DFT results

At the r²SCAN level, TiRhSi2 (Pnma) shows a mean imaginary part of the interband dielectric function from 800 to 2500 nm of 22.
According to r²SCAN, Pt5InP (P4/mmm) has a mean imaginary part of the interband dielectric function from 800 to 2500 nm of 34.
At the r²SCAN level, Y2Rh2Ir3B4 (Fmmm) shows a mean imaginary part of the interband dielectric function from 800 to 2500 nm of 23.
According to r²SCAN, Sc3Ge2S (Immm) has a mean imaginary part of the interband dielectric function from 800 to 2500 nm of 18.
At the r²SCAN level, Y4MgRu2Zn (R-3m) shows a mean imaginary part of the interband dielectric function from 800 to 2500 nm of 27.
At the r²SCAN level, EuRh6Si4 (P-6m2) shows a mean imaginary part of the interband dielectric function from 800 to 2500 nm of 33.
According to r²SCAN, BaRuSi (P4/nmm) has a mean imaginary part of the interband dielectric function from 800 to 2500 nm of 17.
At the r²SCAN level, Pd6Sb2Se (P-62m) shows a mean imaginary part of the interband dielectric function from 800 to 2500 nm of 37.
At the r²SCAN level, ScRh6P4 (P-6) shows a mean imaginary part of the interband dielectric function from 800 to 2500 nm of 27.
At the r²SCAN level, Y3Pt7Si4 (C2/m) shows a mean imaginary part of the interband dielectric function from 800 to 2500 nm of 34.
According to r²SCAN, Y2ZnB2 (Cmmm) has a mean imaginary part of the interband dielectric function from 800 to 2500 nm of 15.
According to r²SCAN, La2Ir5B2 (R-3m) has a mean imaginary part of the interband dielectric function from 800 to 2500 nm of 45.